{"formula": "N2H4 on the (0001) surface of ruthenium precovered with 11.8 oxygen atoms per nm²", "case": "1.02 nm² cell", "xc": "rev-vdW-DF2", "shortest adsorbate-to-substrate N–Ru bond distance [Å]": 2.21, "adsorbate N–H bond length [Å]": 1.03, "d_N–N of the adsorbed species [Å]": 1.45}